Computed values

Q: What does DFT (r2SCAN) give for a (11-20) slab of δ-Pd2Al3 (slab thickness = 6.3 Å) (remark: doubtful: the k-mesh, or the interpolation on it, may be too coarse)?
A: The DOS near EF (about ±0.2 eV) is 0.444 states/eV per atom.

Task: estimate the DFT (PBEsol) result for orthorhombic TiAl2 [Pmmn, no. 59].
Answer: DOS near EF (about ±0.4 eV) 0.730 states/eV per atom